{"compound": "Cd₂ZnSe₂S", "space_group": "Cmc2₁", "system": "Cd vacancy", "method": "r2SCAN+rVV10 with HSE06 band edges", "remark": "further charges may be stable", "photoluminescence linewidth at 300 K for recombination of a conduction-band electron with the defect in charge state -1 [eV]": 0.37}
{"compound": "Al₇BN₈", "space_group": "Cm", "system": "P interstitial", "method": "HSE06", "emission bandwidth at 300 K for hole capture by a center of charge 0 [eV]": 0.78}
{"compound": "LaTa3O9", "space_group": "P21/m", "system": "La vacancy", "method": "r2SCAN with HSE06 band edges", "remark": "By its imaginary polar vibration the perfect crystal would distort at 0 K, and these numbers are for the undistorted form", "photoluminescence linewidth at 300 K for recombination of a conduction-band electron with the defect in charge state -2 [eV]": 0.74}
{"compound": "BaCa₂Si₃O₉", "space_group": "P-1", "system": "Ca vacancy, 2i site at (0.27, 0.22, 0.49)", "method": "r2SCAN with HSE06 band edges", "remark": "further charges may be stable", "photoluminescence linewidth at 300 K for recombination of a conduction-band electron with the defect in charge state -1 [eV]": 0.79}